Simulation summary

| crystal | symmetry | system | theory | result | lab value |
|---|---|---|---|---|---|
| Ag2In | C2/m | - | GGA-PBEsol | volumetric mass density 9.893 g/cm³; average nearest-neighbor distance 2.862 Å; a 10.62 Å; b 3.181 Å; length of lattice vector c 6.923 Å; angle β between the conventional lattice vectors a and c 108.3 ° | - |
| Sc5PtAg4 | P4/mmm | - | r²SCAN | volumetric mass density 7.269 g/cm³; average nearest-neighbor distance 2.919 Å; a 3.382 Å; length of lattice vector c 17.00 Å; average Pt-site bond length (8 nearest neighbors) 2.850 Å | - |
| blue gold (AuIn2) | - | +3% biaxial strain in the (110) plane | r²SCAN | volumetric mass density 9.691 g/cm³; average nearest-neighbor distance 2.852 Å; shortest In–neighbor distance in the first coordination shell 2.852 Å; d_max from In to its first coordination shell 2.901 Å; lattice strain Δd/d0 of the (110) planes -3.052 % | unstrained AuIn2 (Fm-3m): density 10.3 g/cm³ |
| Rb2NbBr6 | C2/m | - | r²SCAN | volumetric mass density 4.137 g/cm³; average nearest-neighbor distance 2.836 Å; a 12.99 Å; b 7.501 Å; length of lattice vector c 7.499 Å; angle β between the conventional lattice vectors a and c 125.3 ° | - |
| ordered Bi2Se1.5Te1.5 | R-3m | - | r2SCAN+D3(BJ) | volumetric mass density 7.590 g/cm³; average nearest-neighbor distance 2.998 Å; a 4.271 Å; length of lattice vector c 60.48 Å; average Bi-site bond length (6 nearest neighbors) 3.061 Å | - |
| Cd3GaIn4Zr8 | I4/mmm | - | r²SCAN | volumetric mass density 7.774 g/cm³; average nearest-neighbor distance 3.071 Å; a 6.282 Å; length of lattice vector c 17.28 Å; average Cd-site bond length (12 nearest neighbors) 3.095 Å | - |
| In2MgS4 | R-3m | - | HSE06+D3 | volumetric mass density 3.793 g/cm³; average nearest-neighbor distance 2.440 Å; a 3.892 Å; length of lattice vector c 38.26 Å; average In-site bond length (4 nearest neighbors) 2.472 Å | In2MgS4 (spinel, Fd-3m): density 4.132 g/cm³ (X-ray density) |
| AlC2TaW2 | P63/mmc | - | r²SCAN | volumetric mass density 13.13 g/cm³; average nearest-neighbor distance 2.252 Å; a 3.051 Å; length of lattice vector c 18.81 Å; average Ta-site bond length (6 nearest neighbors) 2.208 Å | - |
| Ir3O6Rb | C2/m | - | GGA-PBEsol | volumetric mass density 7.696 g/cm³; average nearest-neighbor distance 2.115 Å; a 5.442 Å; b 9.426 Å; length of lattice vector c 6.630 Å; angle β between the conventional lattice vectors a and c 105.9 ° | - |
| ordered Ge0.5Sn0.5SSe | Cm | - | r2SCAN+D3(BJ) | volumetric mass density 4.983 g/cm³; average nearest-neighbor distance 2.508 Å; a 13.58 Å; b 3.627 Å; length of lattice vector c 6.290 Å; angle β between the conventional lattice vectors a and c 117.2 ° | - |
| O2Sc3Sn | P63/mmc | - | r²SCAN | volumetric mass density 5.376 g/cm³; average nearest-neighbor distance 2.372 Å; a 3.219 Å; length of lattice vector c 19.67 Å; average O-site bond length (6 nearest neighbors) 2.254 Å | - |
| PtNiAl2 | P4/mmm | - | r²SCAN | volumetric mass density 9.777 g/cm³; average nearest-neighbor distance 2.539 Å; a 2.973 Å; length of lattice vector c 5.912 Å; shortest distance between platinum and a neighbouring atom 2.638 Å | - |
| ordered PbCd0.5Zn0.5OS | P3m1 | - | r2SCAN+rVV10 | volumetric mass density 7.062 g/cm³; average nearest-neighbor distance 2.233 Å; a 3.867 Å; length of lattice vector c 12.49 Å; average Pb-site bond length (3 nearest neighbors) 2.408 Å | - |
| ordered AuIn0.5Ga0.5S2 | I-42m | - | r²SCAN | volumetric mass density 6.493 g/cm³; average nearest-neighbor distance 2.379 Å; a 5.563 Å; average Au-site bond length (4 nearest neighbors) 2.500 Å | - |
| LiNGeO | R-3 | - | HSE | volumetric mass density 3.374 g/cm³; average nearest-neighbor distance 1.692 Å; a 13.33 Å; length of lattice vector c 6.311 Å; average distance from the Ge site to the atoms in its nearest-neighbour shell 1.950 Å | - |
| Cr3Mo3Sn2 | R-3 | - | r²SCAN | volumetric mass density 9.376 g/cm³; average nearest-neighbor distance 2.509 Å; a 7.007 Å; length of lattice vector c 17.03 Å; average Cr-site bond length (14 nearest neighbors) 2.862 Å | - |
| CoTe | I4/m | - | r²SCAN | volumetric mass density 8.078 g/cm³; average nearest-neighbor distance 2.501 Å; a 9.079 Å; length of lattice vector c 3.721 Å; average Co-site bond length (7 nearest neighbors) 2.550 Å | CoTe (B8, P63/mmc): density 8.77 g/cm³ |
| cadmoindite (CdIn2S4) | - | - | r²SCAN | volumetric mass density 4.794 g/cm³; average nearest-neighbor distance 2.570 Å; a 10.92 Å; average In-site bond length (6 nearest neighbors) 2.630 Å | density 4.93 g/cm³ (spinel), a = 10.82 Å |
| CoFe2Pt | P-6m2 | - | GGA-PBEsol | volumetric mass density 12.30 g/cm³; average nearest-neighbor distance 2.496 Å; a 2.637 Å; length of lattice vector c 8.195 Å; average Pt-site bond length (12 nearest neighbors) 2.648 Å | - |
| C3I6 | P-1 | - | rVV10 | volumetric mass density 4.801 g/cm³; average nearest-neighbor distance 1.945 Å; a 8.086 Å; b 8.499 Å; length of lattice vector c 8.695 Å; average distance from the I site to the atoms in its nearest-neighbour shell 2.218 Å | - |
| Au2GeTe3 | Imm2 | - | r²SCAN | volumetric mass density 7.722 g/cm³; average nearest-neighbor distance 2.670 Å; a 4.504 Å; b 13.12 Å; length of lattice vector c 6.182 Å; average Au-site bond length (4 nearest neighbors) 2.715 Å | - |
| Cu2S4SnZn | Ama2 | - | r²SCAN | volumetric mass density 4.564 g/cm³; average nearest-neighbor distance 2.302 Å; a 7.681 Å; b 7.719 Å; length of lattice vector c 10.79 Å | Cu2S4SnZn (kesterite, I-4): density 4.564 g/cm³ (300 K, X-ray) |
| MgO3Zr | Amm2 | - | GGA-PBEsol | volumetric mass density 3.868 g/cm³; average nearest-neighbor distance 1.948 Å; a 3.850 Å; b 5.649 Å; length of lattice vector c 6.456 Å; average Mg-site bond length (5 nearest neighbors) 2.236 Å | - |
| Be3Zn3S4Te2 | P3m1 | - | r²SCAN | volumetric mass density 4.259 g/cm³; average nearest-neighbor distance 2.253 Å; a 3.819 Å; length of lattice vector c 18.72 Å; average Be-site bond length (4 nearest neighbors) 2.319 Å | - |